Within PBEsol, SnSi₂O₆ (space group C2, No. 5) (-1.6% biaxial strain in the (001) plane) is found to have a volume of 13.8 A^3/atom. HfTiGe₂Si₂ (space group F222, No. 22) (-1% uniaxial strain along [100]) was studied in PBEsol, where its volume equals 15.5 A^3/atom. KBiHf₂O₆ (space group Pmm2, No. 25) (+1.5% uniaxial strain along [100]) was studied in PET-OMat-S (machine-learned potential), where its volume equals 14.5 A^3/atom. Na₃Pb₂ (space group C2/m, No. 12) was studied in PET-OMat-S (machine-learned potential), where its volume equals 31.7 A^3/atom.